{"compound": "Ra2LuBiO6", "space_group": "C2/m", "system": "on the lattice of Ra2LaBiO6", "method": "DFT-r2SCAN", "lowest Γ-point phonon frequency excluding acoustic modes (imaginary reported as negative) [1/cm]": 62.14}
{"compound": "orthorhombic ordered Sn₀.₅Si₂.₅C", "space_group": "Amm2, No. 38", "method": "PET-OMAD-S (machine-learned potential)", "lowest Γ-point phonon frequency excluding acoustic modes (imaginary reported as negative) [1/cm]": 86.81}